Simulation summary

r²SCAN+D3(BJ)-ATM run on B20 PtAl [P2_13], aluminum-site ruthenium, site fraction 1/16 finished: average DOS within approximately ±0.4 eV of the Fermi level = 0.346 states/eV per atom
HSE03 run on UFeSi [Pnma] finished: average DOS within approximately ±0.4 eV of the Fermi level = 1.065 states/eV per atom
PBEsol run on Ti3Ni4 [R-3], Pt substituting for Ni (8-fold site), 1 in 16 finished: average DOS within approximately ±0.4 eV of the Fermi level = 0.898 states/eV per atom
r2SCAN run on Ca2Au2PSb [P3m1] (remark: doubtful) finished: average DOS within approximately ±0.4 eV of the Fermi level = 0.222 states/eV per atom
r2SCAN run on MgY2Al [P4/mmm], Zn substituting for Al, 1 in 8 finished: average DOS within approximately ±0.4 eV of the Fermi level = 0.686 states/eV per atom
rev-vdW-DF2 run on Ta2IrAl3 [P6_3/mmc] finished: average DOS within approximately ±0.4 eV of the Fermi level = 0.544 states/eV per atom
N12 run on Sc6SbS4 [P2_1/m] finished: average DOS within approximately ±0.4 eV of the Fermi level = 0.654 states/eV per atom
SOGGA run on Sr2Cu4Ga3Sn [P-4m2], neutral copper-site vacancy (site 3 of 3), 30-atom simulation cell finished: average DOS within approximately ±0.4 eV of the Fermi level = 0.475 states/eV per atom
HSE06 run on Ti4SnSiN2 [P-6m2], nitrogen-site arsenic, site fraction 1/8 finished: average DOS within approximately ±0.4 eV of the Fermi level = 0.455 states/eV per atom
EV93 run on HfTi3C2N2 [R-3m] finished: average DOS within approximately ±0.4 eV of the Fermi level = 0.328 states/eV per atom
PBEsol run on CaMg3Bi3 [R-3], neutral magnesium-site vacancy, 28-atom simulation cell finished: average DOS within approximately ±0.4 eV of the Fermi level = 0.288 states/eV per atom
PBEsol run on Pd4Ag5 [C2/m], In substituting for Pd (next to 8 Ag and 4 Pd), 1 in 16 finished: average DOS within approximately ±0.4 eV of the Fermi level = 0.407 states/eV per atom
r2SCAN run on iron tetraboride [P6_3/mmc], boron-site aluminum (7-fold site), site fraction 1/32 finished: average DOS within approximately ±0.4 eV of the Fermi level = 0.238 states/eV per atom, spin polarization near the Fermi level = -15.47 %
HSE06 run on Ti3Nb2 [I4/mmm] finished: average DOS within approximately ±0.4 eV of the Fermi level = 1.204 states/eV per atom
MS0 run on Nb2PtGa3 [P6_3/mmc], neutral niobium-site vacancy, 36-atom simulation cell finished: average DOS within approximately ±0.4 eV of the Fermi level = 0.415 states/eV per atom
r2SCAN run on SrMg5 [P6/mmm], neutral H interstitial, 72-atom cell finished: average DOS within approximately ±0.4 eV of the Fermi level = 0.526 states/eV per atom